Compound & Symmetry & Case & Functional & Remark & Surface energy σ [J/m2] \\
\hline
AlPtLi3(0001) slab & R3m & - & DFT-r2SCAN & - & 0.65 \\
Ti3O(111) slab & Pmma & - & DFT-r2SCAN & - & 2.26 \\
VTaK2N4(112) slab & Pbca & - & DFT-r2SCAN & perhaps lowered by a distortion & 1.52 \\
W4TiC5(010) slab & Amm2 & - & DFT-r2SCAN & - & 2.96 \\
Nb3Sr2Cs2O10(001) slab & I4/mmm & - & r2SCAN+rVV10 & - & 0.17 \\
ArXe35(10-10) slab & P-6m2 & - & r2SCAN+rVV10 & - & 0.07 \\
ordered Ba0.5Sr0.5Zr0.5Ti0.5N2(100) slab & P4mm & - & DFT-r2SCAN & - & 1.19 \\
Sn5Ga19SbO40(010) slab & Cm & - & DFT-r2SCAN & - & 1.74 \\
Bi3Sr5O(112) slab & I4/mcm & - & r2SCAN+rVV10 & - & 0.67 \\
Au4Y(231) slab & I4/m & - & DFT-r2SCAN & - & 1.07 \\
CaPbBi2Mn4Al2O16 & Pm & (100) surface & r2SCAN+U+rVV10 & - & 0.47 \\
SnAl2CdAs4(110) slab & I-4 & - & DFT-r2SCAN & may be polar & 0.74 \\